First-principles data

Na2PdBr6 in P21/c
functional: HSE06
calculated band gap: 1.85 eV

Ba3PdP4 in Immm
functional: r2SCAN+rVV10
calculated band gap: 0.00 eV

C7H6O2S5 in P21
functional: r2SCAN+rVV10
calculated band gap: 2.20 eV

Ca2HfTiO6 in P21/c
functional: r²SCAN
calculated band gap: 3.46 eV